Computed values

crystal	space group	system	method	remark	on-site force constant of Mo (softest direction) [eV/Å²]	on-site force constant of Mo (intermediate direction) [eV/Å²]	on-site force constant of Mo (stiffest direction) [eV/Å²]
cubic diamond (carbon)	-	substitutional molybdenum dopant (Mo_C), charge +1, 1 unpaired electron	HSE06	rough, as its electronic state depends on the k-points	33.2	45.0	45.7
wurtzite gallium(III) nitride	-	molybdenum-for-gallium substitution (Mo_Ga), charge +1, 2 unpaired electrons	HSE06	from a small supercell, whose images affect the defect strongly	18.9	24.2	24.2
4H-silicon carbide	P6_3mc, No. 186	molybdenum-for-silicon substitution (Mo_Si), 4H polytype, quasi-cubic (k) Si site, charge +2	HSE06	from a small supercell, whose images affect the defect strongly	29.9	36.3	36.3